First-principles data

1. diffusion of the pair of substitutional Sb and a vacancy on Si sites along the (112)[1-10] symmetric tilt grain boundary in C11b WSi2: r2SCAN (remark: not checked against measurements) point-defect segregation energy from bulk WSi2 (negative if exothermic) -3.17 eV